Formula; Space group; System; Method; Remark; Result
SnK5O3; C2/m; -; r2SCAN+rVV10; -; incompressibility 16 GPa
CuGe10MoTe8Se4; P3m1; (0001) surface; r2SCAN+rVV10; may be polar; surface energy 0.45 J m-2
CdLiTeCl; I2_12_12_1; -; r2SCAN+rVV10; -; "mass density 4.31 g/cm³; energy relative to competing phases 199 meV/atom; cohesive energy 2.81 eV per atom"
La8Ru3Si12; P-6m2; -; r²SCAN; -; "mass density 5.61 g/cm³; energy relative to competing phases 44 meV/atom; cohesive energy 5.42 eV per atom; DOS at E_F 0.42 per eV per atom"
V3TiPt6Te3Se9S8; P3; -; r²SCAN; -; volume 23.0 Å³/atom
Ir4ThCsSi4; P4/mmm; -; r2SCAN+rVV10; -; "mass density 10.15 g/cm³; energy relative to competing phases 110 meV/atom; cohesive energy 6.44 eV per atom; DOS at E_F 0.50 per eV per atom"
Ta3Nb4N8; P-6m2; -; r²SCAN; -; "Wulff area fraction of the main facet family 54 %; particle flatness (Wulff model) 2.36; elongation ratio of the Wulff shape 1"
WCa2SrO6; R3; -; HSE06; without LO-TO splitting; maximum zone-center phonon frequency (no LO-TO splitting) 828 cm⁻¹
Al2In2CuF15; P-1; -; r2SCAN+rVV10; -; calculated band gap 1.82 eV
SnCd2SF4; R-3m; -; r²SCAN; -; "G 27 GPa; tensile modulus 74 GPa"
Ca3Cd2As2Se2; R-3m; -; DD-RSH-CAM with spin-orbit coupling; -; calculated band gap 1.68 eV
ordered Ba0.5Ca0.5O2; C2/m; -; HSE06; -; calculated band gap 4.08 eV